First-principles data

[r2SCAN+D3(BJ)] monoclinic AlTi₈C₄ [C2/m, monoclinic]: density of states N(E) averaged over approximately EF ± 0.4 eV = 0.564 states/eV per atom